Task: estimate the DFT-PBEsol result for intermetallic Ti2WRu (space group P4/mmm).
Answer: lowest q = 0 optical phonon frequency ν_opt (minus sign if imaginary) 135.4 cm-1

Q: What does DFT-PBEsol give for the Zr_Sc defect in Sc2PBi (space group R-3m) (on 1 of 14 sublattice sites)?
A: The density of states N(E) averaged over approximately E_F ± 0.4 eV is 0.548 states/eV per atom.

Q: What does SevenNet-0 (machine-learned potential) give for the (110) surface of MnCoPtAl (space group F-43m) (8.4 Å film)?
A: The surface energy γ is 1.50 J m⁻².

Q: What does r2SCAN+rVV10 give for the (1 0 0) surface plane of orthorhombic SrNbO3 (film 5.7 angstroms in thickness)?
A: The theoretical E_g is 0.00 eV.

Task: estimate the r2SCAN+rVV10+SOC result for Ge substituting for Ga in Zr2Pt2GaAl (space group P-6m2) (1 in 6).
Answer: density of states N(E) averaged over approximately E_F ± 0.4 eV 0.602 states/eV per atom

Task: estimate the DFT-r2SCAN result for the (1 0 0) surface plane of intermetallic SrAg2Zn2 (space group P4/nmm) (film 8.9 angstroms in thickness) (remark: doubtful).
Answer: density of states N(E) averaged over approximately E_F ± 0.2 eV 0.451 states/eV per atom

Q: What does DFT-r2SCAN give for the (001) surface of Hf2TiO6 (space group P42/mnm) (9.4 Å film)?
A: The CBM depth below vacuum is 2.13 eV.

Q: What does DFT-HSE06 give for the (1 0 0) surface plane of Co2Ge3O8 (space group C2/m) (film 14.3 angstroms in thickness) (remark: doubtful: two programs disagree under PBEsol)?
A: The theoretical E_g is 3.67 eV.